| compound | case | theory | remark | result |
|---|---|---|---|---|
| OH-terminated α-cristobalite SiO2(101) with 4.9 single Si-OH groups per nm² | band of the Si-O stretch of OH bonded to Si (mixed with the bend of OH bonded to Si; motion of the slab's own bonds; the higher in wavenumber of 2 such; 2 modes per cell) at the reacting site after the step O-SiMe3* + AlMe2(OiPr) → O-AlMe(OiPr)* + SiMe4 (earlier: SiMe3(NMe2) binds at O-H and loses NMe2 as HNMe2), 1.6 nm² cell | DFT (PBEsol) | such values missed their lab check in r2SCAN+rVV10; the product may have lower forms | intensity-weighted average harmonic wavenumber 989 cm^-1 |
| bare Ru(0001) | band of the skeletal bend at N bonded to two C and two Ru (mixed with the rock of CH3 bonded to N; symmetric Ru-N stretch of N bonded to two C and two Ru; the highest in wavenumber of 3 such; one mode per cell) at the reacting site before the step NMe2* → NMe* + CH3* (earlier: NMe2 is adsorbed alone), 1.0 nm² cell | DFT (PBEsol) | such values missed their lab check in r2SCAN+rVV10 | harmonic frequency 500 cm^-1 |
| amorphous InGaZnO4 with 6.9 OH per nm² | loss peak (mostly the symmetric C-H stretch of CH3 bonded to C) in the infrared difference spectrum (after less before, reacting groups only, field normal to the surface, 20 cm-1 line width) of the step O-H* + O-SiH2(NEt2)* → (O)2SiH2* + HNEt2 (earlier: SiH2(NEt2)2 binds at O-H and loses NEt2 as HNEt2), 1.2 nm² cell | r²SCAN+rVV10 | such values missed their lab check in r2SCAN+rVV10; one small patch, and a learned potential made the glass; the product may have lower forms | harmonic frequency 3019 cm^-1 |
| bare Ir(111) | band of the Mo-O stretch of O bonded to Ir and Mo (one mode per cell) at the reacting site after the step MoOCl4 → MoOCl3* + Cl*, 1.0 nm² cell | r²SCAN+rVV10 | such values missed their lab check in r2SCAN+rVV10; the product may have lower forms | harmonic frequency 774 cm^-1 |